{"formula": "MgTa2O6(100) on CaO(100)", "xc": "r2SCAN+rVV10", "work of separation [J/m²]": 0.658, "shortest distance across [Å]": 1.97, "interface dipole [eV]": 2.20}
{"formula": "WSe2(0001) on Bi2Te2S(0001)", "xc": "r2SCAN+rVV10", "work of separation [J/m²]": 0.274, "shortest distance across [Å]": 3.67, "interface dipole [eV]": 0.00695}
{"formula": "monolayer WSe2 on TiN(110)", "xc": "r2SCAN+rVV10 with HSE06 band edges", "remark": "this method failed a lab check: a barrier's change between two contacts, against spectra", "electron barrier [eV]": 0.429, "hole barrier [eV]": 1.32}
{"formula": "Ta(110)/ZnSnO3(11-20) interface", "xc": "r2SCAN+rVV10 with HSE06 band edges", "remark": "this method failed a lab check: a barrier's change between two metals on one substrate", "electron barrier [eV]": -0.346, "hole barrier [eV]": 3.49}
{"formula": "orthorhombic Tl2ZrO3", "sg": "Pnma", "xc": "DFT (r2SCAN)", "net moment [μB per atom]": 0.00}
{"formula": "rhombohedral Sc2MoAl3", "sg": "R-3m", "xc": "DFT (r2SCAN)", "remark": "the magnetic order is undecided", "net moment [μB per atom]": 0.00}
{"formula": "Zr2Se(110) on AlAs(110)", "xc": "r2SCAN+rVV10", "shortest distance across [Å]": 2.60, "interface dipole [eV]": -0.968}
{"formula": "Ba2Nb5O9", "sg": "P4/mmm", "xc": "DFT (r2SCAN)", "calculated band gap [eV]": 0.00}